First-principles data

We ran DFT (r2SCAN) on Co$_3$(BO$_3$)$_2$ (cobalt orthoborate) in #58 and found that its G-modulus is 62 GPa and its elastic modulus is 165 GPa.
We ran DFT (r2SCAN) on Sc2CuSe in Cmcm and found that its ΔE$_f$ is -1.03 eV atom⁻¹.